{"formula": "LaAuSi", "sg": "P-6m2", "case": "(11-20) surface, 10.8 Å film", "xc": "r²SCAN", "mean nearest-neighbour (NN) spacing [angstrom]": 2.699, "extent of the slab's atomic coordinates along the surface normal [angstrom]": 8.829, "smallest interatomic separation [angstrom]": 2.465}
{"formula": "Nb4Ru", "sg": "P-1, No. 2", "case": "point defect H_i^0, Ru-rich limit, 35-atom supercell", "xc": "optB88-vdW", "remark": "doubtful: it includes the strain energy of another functional's geometry", "formation enthalpy [eV]": 0.06}
{"formula": "Nb6GaGe", "sg": "Pm-3, No. 200", "xc": "PBEsol", "DOS within ~0.4 eV of EF [states/eV per atom]": 1.167, "Nb3Ge–Nb3Ga mixing energy (Pm-3n endmembers as reference) [meV/atom]": -0.907}
{"formula": "TiCuAl6", "sg": "Cmmm, No. 65", "case": "point defect Cu_Ti^0, relative to the pure elements, supercell of 32 atoms", "xc": "r²SCAN", "formation enthalpy [eV]": 1.80}